Calculated properties

Crystal & Symmetry & Case & Functional & Shortest Ga–O bond length, q = +3 [Å] & off-centre displacement of the Ga atom at charge +3 [Å] & Shortest Ga–O bond length, q = +2 [Å] & off-centre displacement of the Ga atom at charge +2 [Å] & Shortest Ga–O bond length, q = +1 [Å] & off-centre displacement of the Ga atom at charge +1 [Å] \\
\hline
YAG (YAG) & Ia-3d & gallium at the yttrium position & DD-RSH-CAM & 1.90 & 0.74 & 1.93 & 0.68 & 1.90 & 0.74 \\